DFT results

| Formula | Space group | Case | Method | Defect formation energy [eV] |
|---|---|---|---|---|
| Cu5Ca | P6/mmm | neutral Cu vacancy (8-fold site), supercell of 36 atoms, under copper-rich conditions | PBE | 1.05 |